According to LDA on r2SCAN+rVV10 geometries, the short-circuited Nb(110)/Pca2_1-Hf0.5Zr0.5O2(001)/Nb(110) heterostructure (8 cation planes thick, ordered alloy, bcc Nb strained to fit the film, abrupt single-domain model, polarization counted from cubic fluorite, polarized from bottom to top, with one O moved from the film's outermost layer into the electrode at the top interface, one per 79 Å², neutral cell) (remark: the same calculation in r2SCAN+rVV10 missed its lab check) has a total-energy change for uptake of that oxygen atom by the electrode of 0.56 eV.

According to r2SCAN meta-GGA, wurtzite AlN with 4.17% Sr and 4.17% Si on the cation sublattice (stress-free, one Al44Sr2Si2N48 SQS, homogeneous ferroelectric reversal along the path through the layered-hexagonal nonpolar reference) (remark: not checked against measurements) has a ΔEsw (switching barrier) of 296.6 meV per formula unit, an energy difference between the reversed and initial states at fixed dopant positions of 4.3 meV per formula unit and a Psp (half the switching charge along c) of 132.7 μC/cm2.

According to PW6B95-D3(BJ)//ωB97X-D3(BJ), the gas-phase ligand-exchange reaction IrCl(CO)3 + SiH2Cl2 → IrH(CO)3 + SiHCl3 (remark: not checked against measurements) has a 298 K enthalpy of the transition structure for elementary step 1 of 2 on the singlet PES relative to infinitely separated reactants of 20.2 kJ mol⁻¹.

According to RPBE//rev-vdW-DF2, Ti(CH3)Cl3 adsorbed on the Si-terminated (111) face of C54-type TiSi2 after preadsorption of 17.6 Ti atoms per nm² (slab area 1.36 × 10⁻¹⁴ cm² per cell) (remark: the same calculation in rev-vdW-DF2 missed its lab check on clean surfaces; the program warned about an electronic state; it may split as it lands) has an Ead (negative = bound) of -3.64 eV.